Calculations on a neutral N interstitial in Mg3NF3 (Pm-3m) (28-atom cell) with AM05 yield a M_tot per cell of 1 Bohr magnetons and a highest spin magnetic moment among all atomic sites of 0.302 Bohr magnetons. With PBE, we obtain for a neutral Si vacancy in YTiSi (P4/nmm) (24-atom cell) (remark: doubtful) a M_tot per cell of 0.593 Bohr magnetons. With PBE, we obtain for a neutral F vacancy (site 2 of 3) in Na3K2F5 (R-3m) (30-atom cell) (remark: doubtful) a M_tot per cell of 0.257 Bohr magnetons and a highest spin magnetic moment among all atomic sites of 0.006 Bohr magnetons. Calculations on a neutral vacant P site (VP) (next to 1 Al and 3 Ga) in indium gallium aluminum phosphide (InGaAlP3) (P3m1) (24-atom supercell) with revPBE (remark: doubtful: the moment doesn't fit the electron count, so bands are partly filled on this k-mesh) yield a M_tot per cell of 0.555 Bohr magnetons and a highest spin magnetic moment among all atomic sites of 0.102 Bohr magnetons. With PBEsol, we obtain for a substitutional In impurity at the Ge site (InGe) in Ge1 Li1 Na1 O6 Te1 (R3) (1 out of 4) a M_tot per cell of 0.999 Bohr magnetons and a highest spin magnetic moment among all atomic sites of 0.102 Bohr magnetons. Calculations on N substituting for O (6-fold site) in Sr2HfTiO6 (I4/m) (16.7% N) with rSCAN yield a M_tot per cell of 1 Bohr magnetons and a highest spin magnetic moment among all atomic sites of 0.288 Bohr magnetons. Calculations on a neutral vacant O site (VO) in zinc iron oxide (I41/amd) (28-atom supercell) with PBE (remark: doubtful: the moment doesn't fit the electron count, so bands are partly filled on this k-mesh) yield a M_tot per cell of 0.675 Bohr magnetons and a highest spin magnetic moment among all atomic sites of 3.824 Bohr magnetons. Calculations on Mn substituting for Fe in FeNbO4 (F222) (1 in 8) with PBE yield a M_tot per cell of 1 Bohr magnetons and a highest spin magnetic moment among all atomic sites of 3.601 Bohr magnetons.